First-principles data

At the ωB97M-V/SMD//B3LYP-D4 level, Si–N bond cleavage in SiH(NH2)2-NHSiH3 (a cluster model of H-rich nitride or polysilazane) by OH⁻ in aqueous solution (3 additional explicit H₂O, etchant at 1 mol L⁻¹, associative reaction path) (remark: this method missed its lab check) shows an electronic energy of the pre-reaction complex with respect to the separated reactants of -35.5 kJ mol⁻¹, a relative electronic energy of TS1 (Si–O bond forming, separated reactants = 0) of -10.7 kJ mol⁻¹, a ΔEel (separated reactants → INT1 adduct) of -63.2 kJ mol⁻¹, a second-step (H transfer) transition-state electronic energy relative to the reactants at infinite separation of -20.3 kJ mol⁻¹, an INT2 (adduct) electronic energy relative to infinitely separated reactants of -34.8 kJ mol⁻¹ and a ΔEel of the Si–N bond-breaking transition state TS3 vs. separated reactants of -25.9 kJ mol⁻¹.
According to ωB97M-V/SMD//B3LYP-D4, the aqueous-phase oxidation of Ge(SiH3)3-SiH3 (a model cluster for SiGe) with H2O2 at the Ge-Si bond (one-step oxidation pathway at c_etchant = 1 M, model with 3 additional explicit H₂O) (remark: this method missed its lab check) has an electronic energy of the pre-reaction complex with respect to the separated reactants of -22.3 kJ mol⁻¹, an electronic energy of the transition state relative to the separated reactants (Ge-O forms, Si-O forms, Ge-Si breaks, O-O breaks and 3 H transfers) of 69.1 kJ/mol and a product complex (PC) electronic energy relative to infinitely separated reactants of -433.8 kJ mol⁻¹.